Within PBE, the Ta-Nb-Hg-Sn compound Ta2Nb4HgSn [Pm] is found to have an average distance between Nb and its 14 nearest neighbours of 3.087 angstrom and an average distance between Ta and its 14 nearest neighbours of 3.083 angstrom.
the Ti-Ta-Nb-Ru compound Ti3TaNbRu5 [Pm] was studied in r²SCAN, where its average distance between Nb and its 14 nearest neighbours equals 2.883 angstrom and its average distance between Ta and its 14 nearest neighbours equals 2.878 angstrom.